compound & symmetry & case & theory & remark & result \\
\hline
Si vacancy on Si/W-terminated W5Si3-type W5Si3(101) & - & bulk-terminated surface & GGA-PBEsol & not checked against measurements; its lowest form is W vacancy plus W on Si's site; another, rearranged cut of this plane is lower; this ideal face wouldn't be stable in equilibrium & effective formation energy with chemical potentials set by the stoichiometric bulk crystal at 300 °C 1.91 eV \\
extra Al atom adsorbed on the terminating Al layer of CsCl-type NiAl(210) & - & unreconstructed surface, lowest-energy termination & RPBE & not checked against measurements & effective formation energy with chemical potentials set by the stoichiometric bulk crystal at 300 °C 0.77 eV \\
the Al adatom on Al-terminated CsCl-type ScAl(100) & - & ideal cut, lowest-energy termination & RPBE & not checked against measurements & effective formation energy with chemical potentials set by the stoichiometric bulk crystal at 300 °C 0.97 eV \\
niobium disilicide (NbSi₂) & P6₂22, #180 & substitutional Nb on the Si sublattice paired with a single Si vacancy & GGA-PBEsol & the same calculation in r2SCAN missed its lab check on diffusion in compounds & effective E_f of the defect in stoichiometric material at 300 °C 4.35 eV \\